Computed values

According to DFT-HSE06, pabstite (SnBaSi3O9) has a calculated least direct gap of 6.02 eV, a calculated band gap with spin-orbit coupling of 5.80 eV and a calculated least direct gap with spin-orbit coupling of 6.02 eV.
At the DFT-r2SCAN level, PdRhNb2 (P4/mmm) shows an interband ε2 (3 eV) of 18 and an interband ε2 (5 eV) of 12.
At the r2SCAN+rVV10 level, UNa2Cs2Se4 (C2/m) shows an electron mass (at 22° from [101]) of 37 m_e and an electron mass (along b) of 38 m_e.
According to DFT-r2SCAN, Pd2CeSi2 (I4/mmm) has a mean Bader basin volume (Ce) of 19.7 Å³, a mean Bader basin volume (Pd) of 18.7 Å³ and a mean Bader basin volume (Si) of 15.8 Å³.